## Pt2SnSi (space group Pmmn)
r2SCAN meta-GGA results
field gradient Vzz (Pt): -16.8 ×10²¹ V/m²
field gradient's asymmetry (Pt): 0.14
field gradient's asymmetry (Si): 0.00